When ordered ZnGeAs1.5P0.5 (space group C2) is calculated with r2SCAN, the vibrational free energy F_vib at T = 50 K is 35 meV per atom, the vibrational free energy F_vib at T = 100 K is 32 meV per atom, the vibrational free energy F_vib at T = 200 K is 15 meV per atom, the vibrational free energy F_vib at T = 298 K is -13 meV per atom, the vibrational free energy F_vib at T = 600 K is -140 meV per atom and the vibrational free energy F_vib at T = 1000 K is -367 meV per atom. When Nb2O3 (space group C2/c) is calculated with r2SCAN + spin-orbit coupling (remark: The undoped crystal's own electrons and holes change the coefficient by 10 μV/K or more up to 10²¹ per cm³ at 300 K, up to 10²¹ at 600 K and up to 10²¹ at 900 K, and the second set's often at heavier doping and lower temperature too. Those values, of which some even have their sign reversed, hang on the overlap, and on giving electrons and holes the same relaxation time. r2SCAN can close a real gap. HSE06 gives these bands no gap), the intrinsic carrier concentration at 300 K is 1.1e+21 per cm³, the intrinsic carrier concentration at 600 K is 1.2e+21 per cm³ and the intrinsic carrier concentration at 900 K is 1.4e+21 per cm³.